Simulation summary

At the HSE06 level, a Ge substitutional on P (Ge_P) in cubic indium(III) phosphide (space group No. 216) (charge 0, spin 1/2, about C1 symmetry, nucleus: In with 3 P at 2.56 to 2.57 Å and 1 Ge at 2.57 Å, 2.57 Å from the atom with the most spin) (remark: sensitive to the k-mesh; the isotropic part lacks core polarization) shows a smallest-magnitude principal value of the ¹¹⁵In hyperfine tensor of -97.7 MHz, an intermediate-magnitude principal value of the ¹¹⁵In hyperfine tensor of -98.9 MHz and a largest-magnitude principal value of the ¹¹⁵In hyperfine tensor of -103 MHz.
At the HSE06 level, the O-Mo pair (O_i–Mo_In) in bixbyite indium sesquioxide (charge 0, spin 1/2, on the In site with 6 O at a mean 2.19 Å, about C1 symmetry, nucleus: In with 6 O at 2.09 to 2.20 Å, 3.89 Å from the atom with the most spin) (remark: the isotropic part lacks core polarization) shows a smallest-magnitude principal value of the ¹¹⁵In hyperfine tensor of 64.9 MHz, an intermediate-magnitude principal value of the ¹¹⁵In hyperfine tensor of 65.0 MHz and a largest-magnitude principal value of the ¹¹⁵In hyperfine tensor of 71.8 MHz.
At the HSE06 level, an In substitutional (In_C) in cubic diamond (carbon) (charge 0, spin 1/2, about C3v symmetry, nucleus: In with 12 C at 1.89 to 2.61 Å, part of the defect, 1.95 Å from the atom with the most spin) (remark: the isotropic part lacks core polarization) shows a smallest-magnitude principal value of the ¹¹⁵In hyperfine tensor of -61.8 MHz, an intermediate-magnitude principal value of the ¹¹⁵In hyperfine tensor of -515 MHz and a largest-magnitude principal value of the ¹¹⁵In hyperfine tensor of -515 MHz.
At the HSE06 level, the Zn-Sn pair (Zn_Ga–Sn_Ga) in indium gallium zinc oxide (InGaZnO4) (space group No. 10) (Ga and Zn ordered in rows, charge +1, spin 1/2, about C1 symmetry, nucleus: In with 6 O at 2.15 to 2.23 Å, 4.64 Å from the atom with the most spin) (remark: the isotropic part lacks core polarization) shows a smallest-magnitude principal value of the ¹¹⁵In hyperfine tensor of -16.8 MHz, an intermediate-magnitude principal value of the ¹¹⁵In hyperfine tensor of -18.1 MHz and a largest-magnitude principal value of the ¹¹⁵In hyperfine tensor of -18.2 MHz.